DFT results

| formula | symmetry | case | theory | remark | E_f [eV atom⁻¹] | experiment |
|---|---|---|---|---|---|---|
| TaVCN | Pmm2, orthorhombic | superlattice period 2 + 2 | revTPSS | doubtful: it includes the strain energy of another functional's geometry | -0.72 | - |
| CaAlIn | P-4m2, tetragonal | superlattice period 2 + 2 | PET-OMat-S (machine-learned potential) | - | -0.34 | - |
| Ta3Nb3Sb2 | R32 | 1 + 1 superlattice | PET-OMat-S (machine-learned potential) | - | -0.17 | - |
| rutile hafnium oxide | - | - | DFT (r2SCAN) | - | -3.89 | HfO2 (phase not stated): formation enthalpy = -1113 kJ/mol (298 K) |
| CdZnSSe | R3m, rhombohedral | - | PET-OMat-S (machine-learned potential) | - | -0.64 | - |
| BiSbSe3 | - | 2D form | DFT (LDA) | doubtful: it includes the strain energy of another functional's geometry | -0.25 | - |
| strontium titanate | P4mm, tetragonal | - | DFT-PBE | - | -3.15 | SrTiO3 (Pm-3m): formation enthalpy = -398.9 kcal/mol |
| CdInAlS4 | - | sheet | MACE-MPA-0 (machine-learned potential) | doubtful: it includes the strain energy of another functional's geometry | -0.70 | - |
| Y2Ir2MgAl | Pmma, orthorhombic | superlattice period 2 + 2 | DFT-PBEsol | - | -0.64 | - |
| TaW3 | R-3m, rhombohedral | - | revPBE | doubtful: it includes the strain energy of another functional's geometry | -0.06 | - |
| Ta2TiCN2 | Pm, monoclinic | - | PET-OMAD-S (machine-learned potential) | - | -1.03 | - |
| In2Ga2Sb3As | Cm, monoclinic | superlattice period 1 + 1 | SCAN | doubtful: it includes the strain energy of another functional's geometry | -0.16 | - |